harmonic transition-state theory on RPBE//rev-vdW-DF2 gives the reaction between adsorbed cyclo[C(C(CH2)(CH3))CHCHC(CH3)(O)CHCH] and adsorbed O that yields adsorbed cyclo[C(C(CH)(CH3))CHCHC(CH3)(O)CHCH] and OH on Ru(10-11) a log₁₀(k1/s⁻¹), forward step, per site with θ = 1 for each adsorbed reactant, T = 200 °C of -2.3, a log₁₀(k1/s⁻¹), forward step, per site with θ = 1 for each adsorbed reactant, T = 300 °C of 0.5, a log₁₀(k1/s⁻¹), forward step, per site with θ = 1 for each adsorbed reactant, T = 400 °C of 2.4 and a log10 kb (s⁻¹ per site, unit coverages) at 300 °C of 5.0.
harmonic transition-state theory on r2SCAN+rVV10//rev-vdW-DF2 predicts that MoO2(CH3)Br* → MoO2Br* + CH3* on Mo(111) (remark: the same calculation in rev-vdW-DF2 missed its lab check on barriers) has a log10(k1/s⁻¹), forward step, T = 200 °C of 12.5, a log10(k1/s⁻¹), forward step, T = 300 °C of 12.6, a log10(k1/s⁻¹), forward step, T = 400 °C of 12.6 and a log10 kb (s⁻¹ per site, unit coverages) at 300 °C of 9.1.